Calculated properties

BaSr2LaO4 (Cm) / MACE-MPA-0 (machine-learned potential) / polycrystalline shear wave velocity 2.712 km s⁻¹ / θD^el 335.1 K
AlB2-type scandium diboride (No. 191) / DFT (LDA) (remark: doubtful: it includes the strain energy of another functional's geometry) / E_f -0.9 eV/atom [experimental value: formation enthalpy = -63.3 kcal/mol (298 K)]